Simulation summary

Calculations on orthorhombic RbGeI3 (space group Pna2_1) with r2SCAN+rVV10 yield a bulk modulus B_0 of 13 GPa. With DFT-r2SCAN, we obtain for orthorhombic Sn3Ti8Sr5O24 (space group Pmm2) a bulk modulus B_0 of 69 GPa. Calculations on hexagonal Zr4AlN3 (space group P6_3/mmc) with DFT-PBEsol yield a bulk modulus B_0 of 192 GPa. Calculations on trigonal Sc2YSe3 (space group P-3m1) with DFT-PBEsol yield a bulk modulus B_0 of 89 GPa. Calculations on trigonal Nb3Ta3Mg3O11 (space group P3m1) with DFT-r2SCAN yield a bulk modulus B_0 of 200 GPa. Calculations on orthorhombic CrNiO4 (space group Cmcm) with DFT-r2SCAN yield a bulk modulus B_0 of 88 GPa. Calculations on Mg3H4O (space group R-3m) with r2SCAN+rVV10 yield a bulk modulus B_0 of 36 GPa. With DFT-r2SCAN, we obtain for cubic BiNiZr (space group F-43m) a bulk modulus B_0 of 115 GPa. Calculations on Co4Ni3Cu (space group P-6m2) with DFT-r2SCAN yield a bulk modulus B_0 of 213 GPa. With DFT-r2SCAN, we obtain for trigonal Hf2ScNi3CsTe6 (space group P31m) a bulk modulus B_0 of 24 GPa. With DFT-r2SCAN, we obtain for SnGeS2 (space group R3m) a bulk modulus B_0 of 17 GPa. With r2SCAN+rVV10, we obtain for monoclinic As2Te2Se (space group P2_1/c) a bulk modulus B_0 of 20 GPa.